Compound; Space group; System; Functional; Remark; Result
Al; Fm-3m; Cu-F pair (Cu on Al's site and F off-centre on a vacant Al site), 108-site supercell, 3.28 Å apart, on lattice sites 3.99 Å apart, sharing 2 host neighbours, F beside 3 Al; DFT-r2SCAN; -; "shortest F-Al distance 1.94 Å; displacement of F off the lattice site 1.54 Å"
interstitial F at the L1_2 Al₃Sc Σ5 (210)[001] symmetric tilt grain boundary; -; 0.89 solute atoms per nm²; DFT-r2SCAN; -; "shortest F-Al distance 1.88 Å; shortest F-Sc distance 2.24 Å; expansion normal to the boundary, relative to the clean one 0.04 Å"
the Al-terminated θ-CuAl2(110) / 11.5 F atoms per nm² / Al2-terminated θ-CuAl2(110) junction; -; listed from the bottom up, close-packed rows parallel; DFT-r2SCAN; "an idealized interface; a lower structure may exist"; "shortest F-Al distance 1.78 Å; shortest F-Cu distance 3.07 Å"